formula; symmetry; case; method; remark; result
tantalum arsenide; I4_1md, no. 109; freestanding [110]-oriented nanowire, 1.62 nm in diameter,, 58 atoms/cell, cell formula Ta29As29, 300 K, I ∥ wire axis; r2SCAN; "not checked against measurements; partly reconstructed from the ideal cut; a lower structure may have been missed"; "ballistic conductance at E − E_F = -0.2 eV 4.86 G₀; ballistic conductance at E − E_F = -0.1 eV 3.29 G₀; ballistic conductance at E − E_F = +0.1 eV 3.29 G₀; ballistic conductance at E − E_F = +0.2 eV 3.71 G₀"
Ga impurity at the bcc Mo Σ7 (321)[-111] symmetric tilt GB; -; 1 solute atom per 0.93 nm²; RPBE; the same calculation in r2SCAN missed its lab check; solute segregation energy to the lowest-energy site from a substitutional site in bulk Mo (negative if bound) -0.58 eV
amorphous 3:1:2 indium-gallium-zinc oxide; -; "Zn atom (bonded to 5 O; 2.60 Å from the defect) at interstitial H (charge -1; as a hydroxyl; nearest metals In at 2.5 Å, In at 2.6 Å, Zn at 2.6 Å, Zn at 2.7 Å and Zn at 2.7 Å)"; r2SCAN; "such values missed their lab check; a learned potential made the glass; metals trap two of the electrons, and in HSE06 such forms are almost never as stable as charge +1; includes a lasting rearrangement of the glass"; "C_Q(⁶⁷Zn) -12.2 MHz; asymmetry parameter of the nuclear quadrupole interaction 0.38"
reconstructed adsorbate-free β-Si3N4(0001); -; one impact of a neutral 25 eV Ar atom, at normal incidence, aiming point 0.1 Å from the highest-lying atom (N), impact line 0.10 Å from top N and 1.47 Å from Si 0.6 Å deeper than the top, slab temperature 0 K, at the maximum of the force on the projectile; RPBE on r2SCAN geometries; "not checked against measurements; one trajectory, not a mean"; E_pot relative to the resting slab plus the isolated projectile 10.05 eV